DFT results

At the r2SCAN ΔSCF on r2SCAN+rVV10 geometries level, a C atom (bonded to H, 2 C and Ru; one of 4 alike) of intact adsorbed (2,4-dimethylpentadienyl)(ethylcyclopentadienyl)ruthenium on bare W(110) (coverage 0.88 per nm²) (remark: its lab check passed, but had no case like this; partly dissociated, with a bond stretched by over 18%; a charge-transfer final state, so the main line may lie higher) shows a C 1s BE (vs. E_F, one-point calibration to experiment) of 284.51 eV.
At the PBEsol ΔSCF on r2SCAN+rVV10 geometries level, an N atom (bonded to 2 C and Si) of intact adsorbed SiH3(NiPr2) on bare C54-TiSi2(001) (coverage 0.64 per nm²) (remark: its lab check passed, but had no case like this; the thin slab distorts; the surface is metastable, as it has a lower form; a bond of the surface opens) shows a N 1s BE (vs. E_F, one-point calibration to experiment) of 398.15 eV.